First-principles data

Compound & Symmetry & Case & Functional & Remark & Result \\
\hline
NiSi & Pnma & B on Si's site & DFT-r2SCAN & - & relaxation volume (192-site supercell) -6.8 Å³; distance from the defect atom to the nearest Ni atom 2.07 Å; displacement of the B defect atom from the center of its site 0.11 Å; Bader charge of the B defect atom -0.17 e \\
cubic intermetallic RuAl & Pm-3m & Ge_Al at the unstable stacking fault (USF) of the [001](110) slip system & DFT-r2SCAN & this method probably overstates the magnetism & Bader charge of Ge (on the site nearest the fault plane) 0.18 e; distance from Ge to its nearest atom (on the site nearest the fault plane) 2.407 Å; Bader charge of Ge (far from the fault) 0.25 e; distance from Ge to its nearest atom (far from the fault) 2.549 Å \\
the reaction IrO(MeCp)* → IrO* + (MeCp)* on Ir(111) & - & - & optB88-vdW//rev-vdW-DF2 & the same calculation in rev-vdW-DF2 missed its lab check; the path may rise further; only an estimate, as no saddle converged & activation barrier from the adsorbed reactant 0.94 eV \\
polar orthorhombic (Pca21) Hf0.5Zr0.5O2 with Mg on 3.12% of the cation sites and compensating vacancies on 1.56% of the O sites & - & (111) film at -2% biaxial strain, one quasi-random Zr16Hf15MgO63 cell, single domain, axis 1 the long one and 3 along the polarization as counted from fluorite & DFT (LDA) & not checked against measurements & piezoelectric constant e33 -2.00 C/m²; piezoelectric constant e31 -0.79 C/m²; piezoelectric constant e32 -1.61 C/m²; piezoelectric constant e15 -0.10 C/m²; piezoelectric constant e24 0.77 C/m² \\
reaction SiH₂CH₃* → CH₃* + SiH₂* on Si-terminated PtSi(011) (axes b < a < c) & - & - & harmonic transition-state theory on optB88-vdW//rev-vdW-DF2 & the same calculation in rev-vdW-DF2 missed its lab check on barriers & log10 of the forward rate constant in s⁻¹ (200 °C) -1.2; log10 of the forward rate constant in s⁻¹ (300 °C) 1.1; log10 of the forward rate constant in s⁻¹ (400 °C) 2.7; log10 of the backward rate constant in s⁻¹ (300 °C, per site at unit coverages) -0.6 \\
bare TiC(100) slab & - & MoCl5 adsorbed, 1.21 nm² cell & rev-vdW-DF2//r2SCAN+rVV10 & not checked against measurements & molecular adsorption energy (negative if bound) -4.02 eV \\
gaseous NCl3 & - & name: nitrogen trichloride & PBE0-D3(BJ)//ωB97X-D3(BJ) & - & vertical ionization energy 10.24 eV \\
gaseous SiF2I2⁺ & - & doublet, cation of: difluorodiiodosilane & ωB97X-D3(BJ) & - & Si-F distance (center to ligand) 1.555 Å; Si-I distance (center to ligand) 2.405 Å; F-Si-F angle 112 degrees; F-Si-I angle 114 degrees; I-Si-I angle 85 degrees \\
Si vacancy (V_Si) near the interface of a coherent Si₀.₇₅Ge₀.₂₅ film on Si(001) & - & 7.6 Å into the Si0.75Ge0.25 from interface 1, at a site bonded to 1 Ge + 3 Si & DFT-HSE06 & one site in one model; this method missed its lab check & effective correlation energy U (charge +1) 0.06 eV; effective correlation energy U (charge 0) 0.71 eV; effective correlation energy U (charge -1) 0.18 eV \\
bare Rh(111) surface & - & surface Rh atom (bonded to 9 Rh, and to N of the adsorbate; 0.3 Å above the adsorbate-free surface's top heavy atom; one of 2 alike) beside intact adsorbed Ta(NMe2)5, coverage 1.01 per nm² & r2SCAN on r2SCAN+rVV10 geometries & at best metastable, as a reacted form is lower & Bader charge of Rh (ground state) 0.10 e; Bader charge of Rh (with the core hole, counting its charge) -0.01 e; range of the initial-state Rh 3d5/2 shifts over the like atoms (highest less lowest) 0.12 eV \\
*CH₃C(O)NCH + *O → *CH₃C(O)NC + *OH on Ru(0001) & - & - & RPBE//rev-vdW-DF2 & not checked against measurements & reaction energy (each species adsorbed separately) 0.23 eV \\
gaseous Rh(MeCp)(CO)2 & - & name: dicarbonyl(methylcyclopentadienyl)rhodium & ωB97M-V//ωB97X-D3(BJ) & - & change in the cation's energy on relaxing from the neutral's geometry -0.39 eV \\
gaseous SbO2Cl & - & name: chlorodioxoantimony & ωB97M-V//ωB97X-D3(BJ) & not checked against measurements; spin-contaminated & anion vertical detachment energy 4.27 eV \\
reaction RuCl₂(CO)₃* → RuCl₂(CO)₂* + CO* on Ru/Si-terminated CsCl-type RuSi(110) & - & - & rev-vdW-DF2 & - & Ru-C distance in the transition state (breaking bond) 2.57 Å; magnitude of the transition state's imaginary frequency (rigid slab) 59 cm-1; net Bader charge on the adsorbate in the transition state -0.85 e; zero-point correction to the forward barrier 0.01 eV \\
pristine Co(0001) & - & reaction [C2H3O2]* + Ru(tmm)(CO)3 → [C2H3O2]Ru(tmm)(CO)2* + CO (Ru(tmm)(CO)3 = tricarbonyl(trimethylenemethane)ruthenium) at a full inhibitor layer of acetic acid (bound by AcOH → C2H3O2* + ½ H2; 6.8 per nm²), 1.47 nm² cell, gas at 10 Pa & transition-state theory on optB88-vdW//r2SCAN+rVV10 & not checked against measurements; the separated products may be too high; with estimated vibrations & Arrhenius activation energy of desorption of the gaseous product (250 °C) 0.28 eV; log10 of the rate constant of desorption of the gaseous product in s⁻¹ (250 °C) 11.9 \\
the aqueous cleavage of the Si-O bond of Si(OH)3-OPO(OH)2 (a cluster model of phosphosilicate glass) by H3PO4 & - & 3 further explicit waters, etchant at 1 mol/L, associative path & LC-ωPBE-D3(BJ)/SMD//B3LYP-D4 & this method missed its lab check; the change with temperature is unreliable & log10 of the Eyring rate per bond in s⁻¹ (80 °C, 1 mol/L of etchant) 7.7; log10 of the Eyring rate per bond in s⁻¹ (160 °C, 1 mol/L of etchant) 6.5 \\
pristine W(110) & - & reaction [C5H14NSi]* + AlCl3 → Cl* + [C5H14NSi]AlCl2* at a full inhibitor layer of (dimethylamino)trimethylsilane (bound by SiMe3(NMe2) → SiC5H14N* + ½ H2; 2.0 per nm²), 1.48 nm² cell & rev-vdW-DF2//r2SCAN+rVV10 & not checked against measurements; other bonds change too & reaction energy (from the separated reactants to the adsorbed products) -1.98 eV \\
hexagonal ZnO (zinc oxide) & P6₃mc & 90° Shockley partial dislocation on the basal plane, Burgers vector 1/3⟨1-100⟩, line along ⟨11-20⟩, glide plane (0001), core structure: glide set, unreconstructed, dipole array with cores 15 Å apart & DFT-r2SCAN & not checked against measurements & lowest change in an atom's Voronoi volume from the bulk (at the Zn core) -3.8 %; highest change in an atom's Voronoi volume from the bulk (at the Zn core) 12.7 % \\
cleavage of the Si–O bond in the Hf silicate model cluster Si(OH)₃-OHf(OH)₃ by aqueous OH⁻ & - & 3 further explicit waters, etchant at 1 mol/L, associative path & r2SCAN-D4/SMD//B3LYP-D4 & this method missed its lab check; the change with temperature is unreliable; the metal has fewer neighbors than in many solids, so may react far more easily than its film; the metal may hold too few waters; forms with a further bridge, which can be much lower, were left out & log10 of the Eyring rate per bond in s⁻¹ (80 °C, 1 mol/L of etchant) 0.7 \\
rutile TiO₂ with 1 Sr_Ti and 2 H_i per 8-f.u. cell & - & lowest arrangement found, stress-free, space group Cm, the ideal rutile cell's axes a ≤ b & PBEsol on r2SCAN+rVV10 geometries & not checked against measurements; the rutile cell is partly reconstructed & mean Born effective charge of Ti along a 5.24 e; mean Born effective charge of Ti along b 5.59 e; mean Born effective charge of Ti along c 6.11 e; mean Born effective charge of Sr along a 2.52 e; mean Born effective charge of Sr along b 2.72 e; mean Born effective charge of Sr along c 2.91 e \\
the reaction CH3CH2OH* → CH3CHOH* + H* on Mo(110) & - & - & RPBE//rev-vdW-DF2 & not checked against measurements & reaction energy (each species adsorbed separately) -0.23 eV \\
gaseous TiS & - & name: titanium monosulfide & r2SCAN-D4//ωB97X-D3(BJ) & not checked against measurements & vertical ionization energy 7.18 eV; adiabatic ionization energy 7.19 eV; vertical electron affinity 1.13 eV; adiabatic electron affinity 1.19 eV; anion vertical detachment energy 1.21 eV \\
α-cristobalite SiO₂(101) with single silanols (one OH per surface Si) at 4.9 per nm² & - & reaction O-H* + Si(nPr)Cl3 → O-SiCl3* + C3H8 (first ligand exchange), 1.63 nm² cell & r2SCAN+rVV10 & not checked against measurements & adsorption energy before reaction (negative if bound) -0.59 eV; reaction energy (from the separated reactants to the separated products) -1.27 eV; reaction energy (from the separated reactants to the separated products, at the best site found) -1.34 eV; reaction energy (from the separated reactants to the adsorbed products, before desorption) -1.59 eV; desorption energy of the gaseous product 0.32 eV \\
an adlayer of N(CH3)3 on Al-terminated Al3Ta(110) & - & 1.4 nm² cell & rev-vdW-DF2 & - & work function (0.7 per nm²) 3.23 eV; mean Bader charge per adsorbate (0.7 per nm²) -0.11 e; work function (1.4 per nm²) 2.66 eV; mean Bader charge per adsorbate (1.4 per nm²) -0.13 e; work function (2.2 per nm²) 2.25 eV; mean Bader charge per adsorbate (2.2 per nm²) -0.14 e \\
perovskite-type SrTiO₃/CaTiO₃ superlattice with (111) interfaces & - & 1 and 3 cation planes in turn, stress-free, space group P21, pseudocubic axes a ≤ b ≤ c, single domain at 0 K and fixed strain & DFT-PBEsol & the same calculation in r2SCAN+rVV10 missed its lab check; functionals disagree on how polar it is; the cell is polar, so this may be a frozen ferroelectric's response; omits the quantum motion that keeps real SrTiO3 non-polar & permittivity between fields of ±1 MV/cm (normal to the layers) 260; polarization induced by 1 MV/cm (normal to the layers) 22.93 μC/cm²; energy density stored at 1 MV/cm (normal to the layers) 8.08 J/cm³ \\
alpha-Sb₂Te₃ & - & Ta-for-Sb substitution (Ta_Sb) & DD-RSH-CAM & an unsure finite-size correction; spin-orbit coupling matters here, and is left out; less sure for a partly filled d or f shell; a charge may not be stable; this method missed its lab check & transition level above valence band (+2/+1) 0.17 eV; transition level below conduction band (+2/+1) 0.11 eV \\
bare Mo(110) versus amorphous Si3N4 with 4.3 NH2 and 4.3 NH per nm² & - & initial uptake of MoCl5 after the inhibitor butanoic acid (100 Pa; a full layer wherever it stays), precursor at 10 Pa & transition-state theory on r2SCAN+rVV10 (no better than guessing on published processes) & this method missed its lab check on sticking probabilities; first steps on ideal surfaces, not a film's selectivity; one patch of a glass that a learned potential made; the limits are for a further step that takes 1 s or no time; the slab has a lower form; this approach missed its lab check on selectivity; uptake on Si3N4 is rough & lower limit of log10 of the uptake rate on Mo(110) over that on Si3N4 (250 °C) 17.2; upper limit of log10 of the uptake rate on Mo(110) over that on Si3N4 (250 °C) 18.3 \\
substitutional Sn at the Ta site 1.2 Å below the Si-terminated TaSi₂(10-12) surface & - & Sn relaxes off the site & RPBE on rescaled rev-vdW-DF2 geometries & the same calculation in rev-vdW-DF2 missed its lab check on pure metals; reference state: metastable, as a structure with a displaced host atom lies lower & segregation energy (from the like site 4.2 Å deep, negative if this site is favored) -3.16 eV \\
amorphous Si3N4 with 4.3 NH2 and 4.3 NH per nm² & - & reaction N-H* + Ru(EtCp)2 → N-Ru(EtCp)* + EtCpH (Ru(EtCp)2 = bis(ethylcyclopentadienyl)ruthenium) at a full inhibitor layer of 2,2,6,6-tetramethyl-3,5-heptanedione (enol) (bound by Hthd + NH2* → C11H19O2* + NH3; 1.7 per nm²), less one molecule per cell,, 1.16 nm² cell, gas at 10 Pa & transition-state theory on ωB97M-V//r2SCAN+rVV10 & not checked against measurements; its edge-sharing tetrahedra may be unusually reactive; one patch of a glass that a learned potential made; the reference layer relaxed to a lower form; the slab has a lower form; with estimated vibrations & log10 of the reverse rate constant in s⁻¹ (250 °C) 5.7; Arrhenius activation energy of desorption of the gaseous product (250 °C) 1.61 eV; log10 of the rate constant of desorption of the gaseous product in s⁻¹ (250 °C) 2.9 \\
reaction of MoCl₄ with Si₂H₆ to form Mo(SiH₃)Cl₃ and SiH₃Cl in the gas phase & - & - & PW6B95-D3(BJ) on a saddle from the learned potential OrbMol-v2 & not checked against measurements; DFT didn't confirm this saddle & transition-state electronic energy relative to the separated reactants (triplet path) 81.9 kJ/mol \\
isolated slab with 6 metal-atom layers built from bulk P21/c Hf₀.₅Zr₀.₅O₂ in the (001) orientation & - & Hf and Zr in alternate planes, with 2 H2O taken up on each face per 27 Å² cell & r2SCAN+rVV10 & not checked against measurements; sensitive to the arrangement of H & mean bond length of OH bound to 2 cations (at the face with the lower vacuum level) 2.18 Å; mean Bader charge of OH bound to 2 cations (at the face with the lower vacuum level) -0.70 e; mean bond length of H2O bound to 1 cation (at the face with the lower vacuum level) 2.34 Å; mean Bader charge of H2O bound to 1 cation (at the face with the lower vacuum level) 0.02 e \\
ZrF₃⁻ + Cl dissociation channel of isolated ZrF₃Cl⁻ & - & - & ωB97M-V//ωB97X-D3(BJ) & not checked against measurements & dissociation energy at 0 K 4.95 eV \\